Simulation summary

Formula; Case; Functional; Remark; Harmonic wavenumber (intensity-weighted mean) [cm-1]
OH-terminated α-cristobalite SiO2(101) with 4.9 single Si-OH groups per nm²; "band of the C-H stretch of CH2 bonded to C and N (the 3rd highest in wavenumber of 3 such; 2 modes per cell) at the reacting site after the step O-H* + SiMe3(NC4H8) → O-SiMe2(NC4H8)* + CH4, 1.6 nm² cell"; DFT-PBEsol; "such values missed their lab check in r2SCAN+rVV10; the product may have lower forms"; 2896